crystal & symmetry & functional & result \\
\hline
IrGe & P213 & HSE & lowest optical phonon at the zone centre (negative if imaginary) 97.96 cm⁻¹ \\
ZrTiCSe & R3m & DFT-LDA & volume 14.3 Å³ per atom \\